With DFT (r2SCAN), we obtain for anatase TiO2 (I41/amd) (remark: no self-trapped carrier was found) an electron self-trapping energy of 0.00 eV and a self-trapping energy of an electron on a metal or metalloid of 0.00 eV.
With r2SCAN+rVV10, we obtain for orthorhombic CdBeS2 (Pna2_1, orthorhombic) a formation energy of -1.0 eV/atom.
Calculations on monoclinic HfSnO4 (P2/c, monoclinic) with DFT (r2SCAN) yield an electron self-trapping energy of 0.20 eV, a depth of the self-trapped electron's level of 1.52 eV and a self-trapping energy of an electron on a metal or metalloid of 0.20 eV.
Calculations on orthorhombic LaGdC4 (Cmmm, orthorhombic) with DFT (r2SCAN) yield a formation energy of -0.3 eV/atom.
With DFT (r2SCAN), we obtain for rhombohedral CsIO3 (R3m, rhombohedral) a net magnetic moment of 0.0 μB/atom.
Calculations on anti-K2NiF4-type Sr4P2O with r2SCAN+rVV10 yield a formation energy of -1.8 eV/atom.
Calculations on orthorhombic Y2HfO5 (Cmcm, orthorhombic) with DFT (r2SCAN) yield a density of 5.84 g/cm³, an energy above competing phases of 50 meV/atom and a cohesive energy of 7.43 eV/atom.
With DFT (r2SCAN), we obtain for cubic CrMnCoSi (F-43m, cubic) a volume of 11 Å³/atom.
Calculations on Ca3Pt4Cd8 (Fm-3m) with DFT (r2SCAN) yield an energy of the cheapest swap of two unlike atoms of 0.55 eV.
With the study of adsorption in HSE06 (starting from r2SCAN's structures), we obtain for the (10-10) facet of trigonal CsMo3Cl7 (P-31c, trigonal) an adsorption energy of CO by HSE06 of -0.09 eV.
Calculations on Sc2Mg3Tl3 (Pmmm) with DFT (r2SCAN) yield a bulk modulus of 57 GPa.
With r2SCAN+rVV10, we obtain for the (1 0 2) facet of tetragonal Na2InAlTe4 (I-4, tetragonal) a surface energy of 0.4 J/m2.